Compound & Symmetry & System & Method & Mean density of states in a window of roughly ±0.4 eV centred on E$_{F}$ [states/eV per atom] \\
\hline
CrMoP$_{2}$ & P-6m2 & P-6m2 order with 6% unlike pairs & rev-vdW-DF2 & 0.554 \\